Calculated properties

| formula | system | method | Zr-F distance (bond that the reaction breaks) [Å] | Zr-F Mayer bond order (bond that the reaction breaks) | H-Si distance (bond that the reaction breaks) [Å] | H-Si Mayer bond order (bond that the reaction breaks) | Zr-Si distance (bond that the reaction forms) [Å] | Zr-Si Mayer bond order (bond that the reaction forms) |
|---|---|---|---|---|---|---|---|---|
| intermediate complex in the gas-phase conversion of ZrF4 and SiHCl3 into Zr(SiCl3)F3 and HF | on the singlet surface, old Zr-F bond retained and new H-F bond formed, other reacting bonds absent | ωB97X-D3(BJ) | 2.38 | 0.22 | 2.20 | 0.18 | 3.48 | 0.00 |